DFT results

Within band alignment (HSE06, as a correction to r²SCAN), the (001) face of Zn3O(SO4)2 (space group Cmcm, orthorhombic) (remark: from the mean of two faces 0.8 eV apart; about 1.5 eV less on a face of like energy) is found to have a limiting barrier from cubic SiC by HSE06 at the most stable face of 1.56 eV.